DFT results

At the PBEsol level, tetragonal cobalt palladium phosphide CoPdP [P4/nmm] (r2SCAN structure) shows a ballistic conductance per unit area across the (001) plane of 0.223 ×10¹⁵ S/m², a ballistic conductance per unit area across the (100) plane of 0.223 ×10¹⁵ S/m², a ballistic conductance per unit area across the (110) plane of 0.218 ×10¹⁵ S/m², a ballistic conductance per unit area across the (101) plane of 0.226 ×10¹⁵ S/m² and a ballistic conductance per unit area across the (111) plane of 0.218 ×10¹⁵ S/m².
According to r2SCAN ΔSCF on r2SCAN+rVV10 geometries, a surface Ir atom (bonded to 9 Ir, and to Zr of the adsorbate; level with the adsorbate-free surface's top heavy atom; one of 2 alike) beside intact adsorbed Zr(NMe2)4 on bare Ir(111) surface (coverage 0.98 per nm²) (remark: its lab check passed, but had no case like this) has an Ir 4f7/2 binding energy (referenced to the Fermi level, calibrated to one measured line) of 60.26 eV, an Ir 4f7/2 BE shift from the substrate signal of -0.55 eV, an initial-state contribution to the Ir 4f7/2 core-level shift relative to the substrate peak of -0.63 eV and a final-state contribution to the Ir 4f7/2 core-level shift relative to the substrate peak of 0.08 eV.